Simulation summary

Cl-covered Ir(100) at a coverage of 20.4 Cl atoms/nm², starting from the clean surface, reaction 1/2 Cl2(g) → Cl(surface), 1.18 nm² supercell
functional: RPBE//r2SCAN+rVV10
remark: r2SCAN+rVV10 missed its lab check; a rebuilt layer, which a real surface needn't reach; r2SCAN+rVV10's magnetism here may be an artefact
average ΔE of reaction over the coverage range from zero to the present coverage: -0.63 eV
mean energy change of the reaction on going from 13.6 nm⁻² to this coverage: -0.06 eV

H-covered Rh(100) at a coverage of 0.9 H atoms/nm², starting from the clean surface, reaction 1/2 H2(g) → H(surface), 1.15 nm² supercell
functional: RPBE//r2SCAN+rVV10
remark: r2SCAN+rVV10 missed its lab check
average ΔE of reaction over the coverage range from zero to the present coverage: -0.34 eV

initially bare cubic TaN(100), after adsorbing 15.6 O per nm², reaction 1/2 O2(g) → O(surface), 0.77 nm² cell
functional: RPBE//r2SCAN+rVV10
remark: not checked against measurements; a rebuilt layer, which a real surface needn't reach; r2SCAN+rVV10's magnetism here may be an artefact; the slab may be too thin; the starting surface has a lower form
average ΔE of reaction over the coverage range from zero to the present coverage: -3.66 eV
mean energy change of the reaction on going from 10.4 nm⁻² to this coverage: -3.02 eV

O-covered Ta(110) at a coverage of 3.3 O atoms/nm², starting from the clean surface, reaction O(g) → O(surface), 0.92 nm² supercell
functional: rev-vdW-DF2//r2SCAN+rVV10
remark: r2SCAN+rVV10 missed its lab check
average ΔE of reaction over the coverage range from zero to the present coverage: -8.20 eV

3.7 O/nm² adsorbed on the initially bare 4H-SiC (112̄0) surface, reaction 1/2 O2(g) → O(surface), 1.07 nm² supercell
functional: r2SCAN+rVV10
remark: this method missed its lab check on metals; a lower structure may exist; a rebuilt layer, which a real surface needn't reach
average ΔE of reaction over the coverage range from zero to the present coverage: -4.09 eV
mean energy change of the reaction on going from 0.9 nm⁻² to this coverage: -4.50 eV

initially bare Ag(111), after adsorbing 3.5 O per nm², reaction 1/2 O2(g) → O(surface), 0.86 nm² cell
functional: RPBE//r2SCAN+rVV10
remark: r2SCAN+rVV10 missed its lab check
average ΔE of reaction over the coverage range from zero to the present coverage: -0.03 eV
mean energy change of the reaction on going from 1.2 nm⁻² to this coverage: -0.06 eV

Br-adsorbed Si(111) (θ = 7.8 Br/nm², clean starting surface: 2×2 with adatoms and rest atoms), reaction HBr(g) → Br(surface) + 1/2 H2(g), 1.53 nm² supercell
functional: rev-vdW-DF2//r2SCAN+rVV10
remark: r2SCAN+rVV10 missed its lab check on metals; a rebuilt layer, which a real surface needn't reach
average ΔE of reaction over the coverage range from zero to the present coverage: -1.69 eV

diamond(111), with one H on each top C atom, after replacing 18.3 H per nm² by F, reaction H(surface) + HF(g) → F(surface) + H2(g), 0.88 nm² supercell
functional: rev-vdW-DF2//r2SCAN+rVV10
remark: r2SCAN+rVV10 missed its lab check on metals
average ΔE of reaction over the coverage range from zero to the present coverage: 1.13 eV
mean energy change of the reaction on going from 13.7 nm⁻² to this coverage: 1.61 eV

rearranged form of hydroxylated tetragonal SrTiO3(001), SrO-ended, with OH that bridge two Sr and lattice OH, after replacing 0.8 OH per nm² by Br, reaction OH(surface) + 1/2 Br2(g) → Br(surface) + 1/2 O2(g) + 1/2 H2(g), 1.21 nm² cell
functional: HSE06//r2SCAN+rVV10
remark: not checked against measurements
average ΔE of reaction over the coverage range from zero to the present coverage: 0.79 eV

NbN(100) + 15.5 H/nm² (adsorbed on the bare surface), reaction 1/2 H2(g) → H(surface), 0.78 nm² supercell
functional: rev-vdW-DF2//r2SCAN+rVV10
remark: not checked against measurements; a rebuilt layer, which a real surface needn't reach
average ΔE of reaction over the coverage range from zero to the present coverage: -0.09 eV
mean energy change of the reaction on going from 10.3 nm⁻² to this coverage: -0.16 eV

initially bare GaAs(110) surface at HBr coverage of 4.4 nm⁻², reaction HBr(g) → HBr(surface, split or whole), 1.35 nm² supercell
functional: RPBE//r2SCAN+rVV10
remark: r2SCAN+rVV10 missed its lab check on metals
average ΔE of reaction over the coverage range from zero to the present coverage: -0.90 eV
mean energy change of the reaction on going from 2.2 nm⁻² to this coverage: -0.91 eV

originally bare GaN(101̄0) in which 2.0 N per nm² were replaced by 3 Br apiece, reaction N(surface) + 3 HBr(g) → 3 Br(surface) + NH3(g), 0.99 nm² supercell
functional: RPBE//r2SCAN+rVV10
remark: not checked against measurements
average ΔE of reaction over the coverage range from zero to the present coverage: -3.17 eV
mean energy change of the reaction on going from 1.0 nm⁻² to this coverage: -2.88 eV

I-covered Ru(101̄0) at a coverage of 13.1 I atoms/nm², starting from the clean surface, reaction HI(g) → I(surface) + 1/2 H2(g), 0.92 nm² supercell
functional: r2SCAN+rVV10
remark: this method missed its lab check; a rebuilt layer, which a real surface needn't reach; its electronic state is in doubt; r2SCAN+rVV10's magnetism here may be an artefact
average ΔE of reaction over the coverage range from zero to the present coverage: -1.31 eV

I-covered Pt(111) at a coverage of 7.5 I atoms/nm², starting from the clean surface, reaction 1/2 I2(g) → I(surface), 0.80 nm² supercell
functional: RPBE//r2SCAN+rVV10
remark: r2SCAN+rVV10 missed its lab check; a rebuilt layer, which a real surface needn't reach; r2SCAN+rVV10's magnetism here may be an artefact
mean energy change of the reaction on going from 5.0 nm⁻² to this coverage: -0.16 eV

H-adsorbed rutile SnO₂(110), 4.7 H nm⁻², from the bare surface, reaction H(g) → H(surface), 1.29 nm² supercell
functional: RPBE//r2SCAN+rVV10
remark: not checked against measurements; a rebuilt layer, which a real surface needn't reach; electrons probably enter the slab's conduction band, so it's sensitive to the cell and method; sensitive to the slab's thickness
average ΔE of reaction over the coverage range from zero to the present coverage: -3.05 eV

initially bare rutile TiO2(110), after replacing 7.8 O per nm² by S, reaction O(surface) + H2S(g) → S(surface) + H2O(g), 1.15 nm² supercell
functional: r2SCAN+rVV10
remark: not checked against measurements; sensitive to the slab's thickness
average ΔE of reaction over the coverage range from zero to the present coverage: 0.66 eV
mean energy change of the reaction on going from 5.2 nm⁻² to this coverage: 0.68 eV